Calculated properties

4H-SiC (P63mc) with Ge on 2.78% of the Si sites (1.3×10²¹ cm⁻³), periodic array of neutral dopants, site beside 4 C (hexagonal), at the undoped r2SCAN lattice, site symmetry 3m, no spin-orbit coupling by DFT-r2SCAN (remark: not checked against measurements; another form is close in energy, and other methods may prefer it) -> number of mobile carriers per dopant in the bands of the host 0.00
β-Ga$_{2}$O$_{3}$ (space group C2/m) doped with 3.2×10²¹ cm⁻³ B (8.33% substitution on the Ga sublattice), neutral dopant in a periodic supercell, site coordinated by 4 O, undoped r2SCAN lattice parameters, without SOC by HSE06 on r²SCAN geometries (remark: not checked against measurements) -> number of mobile carriers per dopant in the bands of the host 0.00, calculated E$_{g}$ (undoped host) 4.151 eV
SiGe (F-43m) with Sn replacing 1.56% of the Ge atoms (3.7×10²⁰ cm⁻³), chemically ordered alloy, periodic neutral impurities, r2SCAN lattice of the undoped host, spin-orbit coupling neglected by DFT-r2SCAN (remark: not checked against measurements) -> number of mobile carriers per dopant in the bands of the host 0.00
SnO$_{2}$ (P42/mnm) doped on the Sn site at an atomic ratio Si/(Si + Sn) = 2.08% (5.7×10²⁰ cm⁻³), periodic dopants in charge state q = 0, undoped lattice parameters from r2SCAN, w/o SOC by DFT-r2SCAN (remark: not checked against measurements) -> number of mobile carriers per dopant in the bands of the host 0.00